First-principles data

Compound; System; Theory; Remark; Result
amorphous SiO2 with 4.1 OH per nm²; "reaction Ru(tmm)(CO)3 → Ru(tmm)(CO)2* + CO (Ru(tmm)(CO)3 = tricarbonyl(trimethylenemethane)ruthenium) at a full inhibitor layer of (dimethylamino)trimethylsilane (bound by SiMe3(NMe2) + H* → SiC3H9* + C2H7N; 2.8 per nm²), less one molecule per cell,, 1.45 nm² cell"; r2SCAN+rVV10; "not checked against measurements; one patch of a glass that a learned potential made; the slab has a lower form"; "transition-state energy relative to the separated reactants 1.28 eV; reaction barrier from the adsorbed state 1.94 eV; inhibitor-induced shift in transition-state energy (inhibited minus uninhibited surface, each at its best site) 0.25 eV; reaction energy before product desorption, relative to the separated reactants 0.87 eV; ΔE_r for non-interacting reactants going to non-interacting products 1.10 eV"
bare W(110) surface; "reaction HfCp(NMe2)3 → Hf(C5H5)(NMe2)2* + NMe2* (HfCp(NMe2)3 = (cyclopentadienyl)tris(dimethylamido)hafnium) at a full inhibitor layer of butyl(dimethylamino)dimethylsilane (bound by SiMe2(nBu)(NMe2) → SiC8H20N* + ½ H2; 2.0 per nm²), 1.48 nm² cell"; optB88-vdW//r2SCAN+rVV10; "not checked against measurements; from a constrained structure, not a true saddle"; "transition-state energy relative to the separated reactants 3.49 eV; reaction barrier from the adsorbed state 4.72 eV; inhibitor-induced shift in transition-state energy (inhibited minus uninhibited surface, each at its best site) 5.73 eV"